the gas-phase reaction MnCp(C2Me2)(CO)2 → MnCp(CO)2 + butyne (C2Me2: 2-butyne, butyne: 2-butyne) was studied in ωB97M(2)//PBE0-D3(BJ) (remark: this method missed its lab check; far from the other functionals; a ground state's spin is unsure), where its bond dissociation enthalpy at 298 K equals 226.2 kJ/mol.
Within ωB97M-V//PBE0-D3(BJ), the gas-phase reaction YI2 → YI + I (remark: not checked against measurements) is found to have a bond dissociation enthalpy at 298 K of 329.1 kJ/mol, a Gibbs energy of reaction at 298 K and 1 bar of 300 kJ/mol, a Gibbs energy of reaction at 500 K and 1 bar of 278 kJ/mol and a Gibbs energy of reaction at 700 K and 1 bar of 257 kJ/mol.
Within ωB97M(2)//PBE0-D3(BJ), the gas-phase reaction W(CO)5(PEt3) → W(CO)4(PEt3) + CO (remark: this method missed its lab check) is found to have a bond dissociation enthalpy at 298 K of 187.4 kJ/mol.
Within ωB97M-V//PBE0-D3(BJ), the gas-phase reaction Ni(thd)2 → Ni(thd) + thd (thd: 2,2,6,6-tetramethyl-3,5-heptanedionato) (remark: not checked against measurements; spin-contaminated; a ground state's spin is unsure) is found to have a bond dissociation enthalpy at 298 K of 384.6 kJ/mol, a Gibbs energy of reaction at 298 K and 1 bar of 310 kJ/mol, a Gibbs energy of reaction at 500 K and 1 bar of 257 kJ/mol and a Gibbs energy of reaction at 700 K and 1 bar of 204 kJ/mol.
the gas-phase reaction SiF3(OCH2CF3) → SiF3 + OCH2CF3 was studied in CCSD(T)//PBE0-D3(BJ) (remark: not checked against measurements), where its bond dissociation enthalpy at 298 K equals 531.2 kJ/mol.
the gas-phase reaction Sb(OMe)3 → Sb(OMe)2 + OMe was studied in PBE0-D3(BJ) (remark: not checked against measurements), where its bond dissociation enthalpy at 298 K equals 299.1 kJ/mol and its reaction entropy at 298 K and 1 bar equals 171 J/(mol K).
Within ωB97M-V//PBE0-D3(BJ), the gas-phase reaction Pt(C2H4)(CO)3 → Pt(C2H4)(CO)2 + CO (remark: not checked against measurements) is found to have a bond dissociation enthalpy at 298 K of 4.9 kJ/mol, a Gibbs energy of reaction at 298 K and 1 bar of -33 kJ/mol, a Gibbs energy of reaction at 500 K and 1 bar of -61 kJ/mol and a Gibbs energy of reaction at 700 K and 1 bar of -88 kJ/mol.
Within CCSD(T)//PBE0-D3(BJ), the gas-phase reaction HfCpF3 → HfCpF2 + F (remark: not checked against measurements) is found to have a bond dissociation enthalpy at 298 K of 656.6 kJ/mol.